DFT results

maleevite (B2BaO8Si2); r²SCAN; electric field gradient (EFG) V_zz at barium nuclei 10.4 ×10²¹ V/m²; electric field gradient asymmetry η at the barium nucleus 0.05; magnitude of e²qQ/h at the Ba site 59.6 MHz; highest ν_NQR(Ba) 29.8 MHz; electric field gradient (EFG) V_zz at silicon nuclei 0.83 ×10²¹ V/m²; electric field gradient asymmetry η at the silicon nucleus 0.74
rhombohedral Ca2Co2Ni15 [No. 166]; r²SCAN; electric field gradient (EFG) V_zz at calcium nuclei 1.59 ×10²¹ V/m²; electric field gradient asymmetry η at the calcium nucleus 0.00; magnitude of e²qQ/h at the Ca site 1.57 MHz; highest ν_NQR(Ca) 0.336 MHz; electric field gradient (EFG) V_zz at cobalt nuclei 4.39 ×10²¹ V/m²; electric field gradient asymmetry η at the cobalt nucleus 0.00
monoclinic CrGdI6 [No. 5]; r²SCAN+U+rVV10; electric field gradient (EFG) V_zz at gadolinium nuclei 3.04 ×10²¹ V/m²; electric field gradient asymmetry η at the gadolinium nucleus 0.39; magnitude of e²qQ/h at the Gd site 93.4 MHz; highest ν_NQR(Gd) 47.9 MHz; electric field gradient (EFG) V_zz at chromium nuclei -0.57 ×10²¹ V/m²; electric field gradient asymmetry η at the chromium nucleus 0.38
orthorhombic Cu2In9La3 [No. 71]; r²SCAN; electric field gradient (EFG) V_zz at copper nuclei -0.83 ×10²¹ V/m²; electric field gradient asymmetry η at the copper nucleus 0.12; magnitude of e²qQ/h at the Cu site 4.43 MHz; highest ν_NQR(Cu) 2.22 MHz
La4Pt3Cu [Pm]; r²SCAN; electric field gradient (EFG) V_zz at copper nuclei -4.82 ×10²¹ V/m²; electric field gradient asymmetry η at the copper nucleus 0.94; magnitude of e²qQ/h at the Cu site 25.6 MHz; highest ν_NQR(Cu) 14.6 MHz
Mg2MnTiN4 [P2/m]; r²SCAN; electric field gradient (EFG) V_zz at manganese nuclei -1.22 ×10²¹ V/m²; electric field gradient asymmetry η at the manganese nucleus 0.83; magnitude of e²qQ/h at the Mn site 9.74 MHz; highest ν_NQR(Mn) 2.65 MHz; electric field gradient (EFG) V_zz at titanium nuclei 0.64 ×10²¹ V/m²; electric field gradient asymmetry η at the titanium nucleus 0.43
orthorhombic InS5Sc7 [No. 63]; r²SCAN; electric field gradient (EFG) V_zz at indium nuclei 8.25 ×10²¹ V/m²; electric field gradient asymmetry η at the indium nucleus 0.04; magnitude of e²qQ/h at the In site 154 MHz; highest ν_NQR(In) 25.7 MHz
orthorhombic Ca3In4Pd4 [No. 71]; r²SCAN; electric field gradient (EFG) V_zz at indium nuclei -7.60 ×10²¹ V/m²; electric field gradient asymmetry η at the indium nucleus 0.23; magnitude of e²qQ/h at the In site 142 MHz; highest ν_NQR(In) 23.5 MHz